Calculated properties

| Formula | Space group | Case | Theory | Remark | Result |
|---|---|---|---|---|---|
| decomposition of adsorbed Al(Me-amd)Cl2 into adsorbed Al(Me-amd)Cl and one chlorine adatom on the Al/Ni-terminated (110) surface of NiAl | - | Me-amd: N,N'-dimethylacetamidinate | harmonic transition-state theory on optB88-vdW//rev-vdW-DF2 | the same calculation in rev-vdW-DF2 missed its lab check on barriers; the saddle has no imaginary mode on a rigid slab; close to its periodic image, so may depend on the cell's size; DFT didn't follow the whole path | log10 of the forward rate constant in s⁻¹ (200 °C) 10.3; log10 of the forward rate constant in s⁻¹ (300 °C) 11.0; log10 of the forward rate constant in s⁻¹ (400 °C) 11.5; log10 of the backward rate constant in s⁻¹ (300 °C, per site at unit coverages) 13.1; log10 of the reaction probability per collision from the gas (300 °C) 0.0 |
| sapphire (Al2O3) | - | Sb substitutional on Al, q = -2, Sb relaxed off-site, no electron–phonon scattering, defect density 1e20 cm⁻³ | r²SCAN + T-matrix and Boltzmann transport | this method missed its lab check on dopants that give free carriers; the defect's scattering is probably a little low; the change in the bonds probably reaches beyond the atoms calculated | mean phonon-defect scattering rate (2 THz) 4.3 ns⁻¹; mean phonon-defect scattering rate (3 THz) 44 ns⁻¹; mean phonon-defect scattering rate (4 THz) 540 ns⁻¹; mean phonon-defect scattering rate (6 THz) 310 ns⁻¹; mean phonon-defect scattering rate (8 THz) 250 ns⁻¹; mean phonon-defect scattering rate (12 THz) 290 ns⁻¹ |
| Ge(100)-(2×1):H with one H per dimer atom | - | etch step (*Ge)2(*GeH)GeH + HF(g) → (*Ge)2(*GeH)GeF + H2(g) (HF replacing H), 1.28 nm² supercell | rev-vdW-DF2//r²SCAN+rVV10 | not checked against measurements | adsorption energy before reaction (negative if bound) -0.20 eV; reaction energy (from the separated reactants to the separated products) -0.40 eV; reaction energy (from the separated reactants to the adsorbed products, before desorption) -0.47 eV; desorption energy of the gaseous product 0.07 eV |
| surface reaction CCCCC_ads → CCCC_ads + C_ads over Rh(111) | - | - | optB88-vdW//rev-vdW-DF2 | not checked against measurements | reaction energy (each species adsorbed separately) -0.19 eV |
| hydroxylated m-HfO2(-111) with 2.3 terminal and 2.3 bridging OH groups per nm² | - | band of the bend of OH bonded to two Hf (mixed with the skeletal bend at OH bonded to two Hf; symmetric Hf-O stretch of OH bonded to two Hf; the 5th highest in wavenumber of 5 such; 2 modes per cell) at the reacting site before the step O-H* + O-HfCl3* → (O)2HfCl2* + HCl (earlier: HfCl4 binds at O-H and loses Cl as HCl), 1.3 nm² supercell | r²SCAN+rVV10 | such values missed their lab check in r2SCAN+rVV10; less sure, as it couples to atoms that were held | harmonic wavenumber (intensity-weighted mean) 490 cm-1; harmonic wavenumber with D in place of H 442 cm-1 |
| EtCOOH adsorbed on bare Ru(0001) | - | coverage 0.99 per nm², intact | r²SCAN+rVV10 | - | shortest bond from adsorbate O to surface Ru 2.14 Å; largest change in C-O bond length on adsorption -0.047 Å; largest change in O-H bond length on adsorption 0.035 Å |
| otherwise H-covered Si(001) with a (2×1) reconstruction | - | reaction GeCl2(g) → GeCl2* (addition to dangling bonds; the Ge atom bridges the two sites) at the two atoms of one dimer (bare Ge and bare Ge), surface cell area 2.36 nm² | HSE06-D3(BJ)//r²SCAN+rVV10 | not checked against measurements; one of the step's bonds has already formed | adsorption energy before reaction (negative if bound) -1.36 eV |
| gas-phase reaction P(OEt)3 + H2O → P(OH)(OEt)2 + EtOH | - | - | transition-state theory on ωB97M(2)//PBE0-D3(BJ) | not checked against measurements; the barrier from the reactants' complex may be much higher | log10 of the rate per molecule in s⁻¹ under 100 Pa of the co-reactant (200 °C) -15.9; log10 of the rate per molecule in s⁻¹ under 100 Pa of the co-reactant (300 °C) -12.7; log10 of the rate per molecule in s⁻¹ under 100 Pa of the co-reactant (400 °C) -10.5 |
| GaN | No. 186 | Te substituting for N at the I1 intrinsic stacking fault on (0001), charge state +1 | DFT (r2SCAN) | not checked against measurements | segregation energy (on the site nearest the fault plane, negative if bound, from the side of the polar fault on which the guest's energy is lower) 0.004 eV; segregation energy (on the lowest site near the fault, negative if bound, from the side of the polar fault on which the guest's energy is lower) -0.050 eV |
| reaction of NbF5 with N2H4 to form Nb(NH2NH)F4 and HF in the gas phase | - | - | ωB97X-D3(BJ) | - | Nb-F distance (reacting bond in the first reactant) 1.87 Å; Nb-F Mayer bond order (reacting bond in the first reactant) 0.93; Hirshfeld charge on the Nb in the first reactant 1.16 e; H-N distance (reacting bond in the second reactant) 1.02 Å; H-N Mayer bond order (reacting bond in the second reactant) 0.99 |
| In-Ga-Zn oxide (amorphous, 3:1:2 metal atomic ratio) | - | In atom (bonded to 5 O; 3.83 Å from the defect) at an O vacancy (charge 0; the missing O was bonded to 3 In and 1 Zn; nearest metals Zn at 1.5 Å, In at 2.0 Å, In at 2.4 Å, In at 2.7 Å and In at 3.4 Å) | DFT (r2SCAN) | such values missed their lab check, which had only other elements; a learned potential made the glass; includes a lasting rearrangement of the glass | quadrupole coupling C_Q of ¹¹⁵In -173 MHz; field-gradient asymmetry η 0.22 |
| bilayer of WSSe (Se-W-S from the bottom) on MoSSe (Se-Mo-S from the bottom) in AbA CbC stacking | - | bottom-up stacking notation, uppercase anions, strained into a commensurate 1×1 cell | optB86b-vdW | not checked against measurements | valence band maximum relative to the vacuum above -5.940 eV; conduction band minimum relative to the vacuum above -5.136 eV |
| additional copper atom in the amorphous Ti37Al27C36 matrix | - | initially placed in the largest voids and relaxed, averaged over sites | DFT (r2SCAN) | a learned potential made the glass | magnetic moment of Cu (at the easiest hop's saddle) 0.0 μB; distance from Cu to its nearest atom (at the easiest hop's saddle) 2.21 Å |
| polar orthorhombic (Pca21) HfO2 with Be on 3.12% of the cation sites and compensating vacancies on 1.56% of the O sites | - | (111) film at +2% biaxial strain, one quasi-random Hf31BeO63 cell | DFT (LDA) | not checked against measurements | lattice constant a 5.226 Å; lattice constant b 5.035 Å; lattice constant c 5.013 Å |
| amorphous InGaZnO4 | - | Zn atom (with a share of the trapped electrons; neighbours O at 1.91, 2.04 and 2.12 Å; nearest metal In at 2.48 Å; 2.24 Å from the defect) at interstitial H (charge -1; as a hydroxyl; nearest metals Zn at 2.2 Å, Zn at 2.4 Å, In at 2.8 Å, Ga at 2.9 Å and Zn at 3.1 Å) | HSE06 ΔSCF on r²SCAN geometries | not checked against measurements; a learned potential made the glass; metals trap two of the electrons, and in HSE06 such forms are almost never as stable as charge +1; includes a lasting rearrangement of the glass; without the cell's charged background, about 0.2 eV higher per unit of positive charge | core-level Zn 2p binding-energy shift (relative to its element's mean in the defect-free film) -0.05 eV |
| surface-hydroxylated bixbyite Y2O3(111) (3.1 × 10¹⁴ bridging OH/cm²) after HF uptake of 0.5 × 10¹⁴ cm⁻² | - | reaction HF(g) → HF(surface, split or whole), surface unit cell of 1.94 nm² | RPBE//r²SCAN+rVV10 | not checked against measurements | mean reaction energy (from zero up to this coverage) -1.90 eV |
| beta-Ga2O3 | - | Hg substitutional on Ga, most stable geometry for each charge state | DFT (r2SCAN) | not checked against measurements | lowest principal value of the elastic dipole (positive if it expands the crystal) (charge -1, Fermi level at the valence band top) 13.6 eV; middle principal value of the elastic dipole (positive if it expands the crystal) (charge -1, Fermi level at the valence band top) 15.0 eV; highest principal value of the elastic dipole (positive if it expands the crystal) (charge -1, Fermi level at the valence band top) 18.8 eV |
| anatase-type TiO2 | - | monodomain C2/m phase under (101) epitaxial strain of +0.5%, referred to ideal anatase axes, fixed-strain response at 0 K | DFT (LDA) | the same calculation in r2SCAN+rVV10 missed its lab check | permittivity between fields of ±1 MV/cm (normal to the film) 47.3; polarization induced by 1 MV/cm (normal to the film) 4.10 μC/cm²; energy density stored at 1 MV/cm (normal to the film) 2.05 J/cm³ |
| amorphous Si3N4 with 4.3 NH2 and 4.3 NH per nm² | - | reaction C2H3O2* + H* → AcOH at a full inhibitor layer of acetic acid (bound by AcOH + NH2* → C2H3O2* + NH3; 4.3 per nm²), 1.16 nm² cell | r²SCAN+rVV10 | one patch of a glass that a learned potential made; the saddle may be that of another motion; the slab has a lower form | H-O distance at the transition state (a bond that the reaction forms) 0.99 Å; N-H distance at the transition state (a bond that the reaction breaks) 2.53 Å; O-Si distance at the transition state (a bond that the reaction breaks) 3.29 Å; lower bound on the transition state's imaginary frequency 166 cm-1; zero-point correction to the activation barrier 0.00 eV |
| an isolated pair of neutral He and W atoms | - | lowest electronic state found, head-on collision, by centre-of-mass energy | scalar-relativistic Hartree-Fock | not checked against measurements | distance of closest approach (at 300 eV) 0.4728 Å; distance of closest approach (at 1000 eV) 0.2976 Å; distance of closest approach (at 3000 eV) 0.1829 Å |
| NH2 on Mo(110) with 1.7 preadsorbed C6H6 per nm² | - | 1.75 nm² surface supercell | r²SCAN+rVV10//rev-vdW-DF2 | the same calculation in rev-vdW-DF2 missed its lab check on clean surfaces; the clean surface's cell may differ in width | change in adsorption energy from the clean surface (positive if weaker) 0.08 eV |
| gas-phase ion-pair formation e⁻ + NbEtCl4 → NbEtCl3⁺ + Cl⁻ + e⁻ | - | - | B2GP-PLYP-D3(BJ)//ωB97X-D3(BJ) | not checked against measurements | thermochemical threshold energy at 0 K 6.91 eV |
| surface reaction CH3CH_ads → CH2CH_ads + H_ads on single-crystal Cu(111) | - | - | harmonic transition-state theory on rev-vdW-DF2 | this method missed its lab check on barriers | log10 of the forward rate constant in s⁻¹ (200 °C) 5.1; log10 of the forward rate constant in s⁻¹ (300 °C) 6.4; log10 of the forward rate constant in s⁻¹ (400 °C) 7.3; log10 of the backward rate constant in s⁻¹ (300 °C, per site at unit coverages) 7.0 |
| CrB-type NbB | - | - | r²SCAN+rVV10//rev-vdW-DF2 | not checked against measurements | harmonic enthalpy of formation at 298 K -0.875 eV/atom |